DFT results

Formula & Space group & Case & Method & Remark & Result \\
\hline
hexagonal germanium oxide & - & complex of Y substituting for Ge and Y substituting for Ge & r2SCAN & Y_Ge–Y_Ge(-2) is lower with its parts further apart; Y_Ge–Y_Ge(-2) may not be converged; Y_Ge can rearrange into a lower defect & binding energy (positive if they attract) (Y_Ge(-1) + Y_Ge(-1) → Y_Ge–Y_Ge(-2)) -0.15 eV \\
quartz (silicon dioxide) & P3$_{2}$21 & complex of N substituting for O and an O-site vacancy & PBE0 & - & binding energy (positive if they attract) (N_O(-1) + v_O(0) → N_O–v_O(-1)) 0.15 eV \\